DFT results

Calculations on the reaction Cl(g) → Cl(surface) on Ge(111) terminated with 1 ML Cl (one per top Ge atom) and carrying an extra 9.6 Cl/nm² (1.25 nm² surface cell) with HSE06//r2SCAN+rVV10 (remark: r2SCAN+rVV10 missed its lab check on metals; a rebuilt layer, which a real surface needn't reach) yield a mean reaction energy (from zero up to this coverage) of -2.34 eV. Calculations on the reaction H(surface) + 1/2 Cl2(g) → Cl(surface) + 1/2 H2(g) on Cl-for-H exchanged 4H-SiC(0001) (3.1 per nm²) starting from one H on every top Si (0.98 nm² surface cell) with r2SCAN+rVV10 (remark: this method missed its lab check on metals; on the hexagonally stacked one of this polytype's two terraces) yield a mean reaction energy (from zero up to this coverage) of -1.94 eV.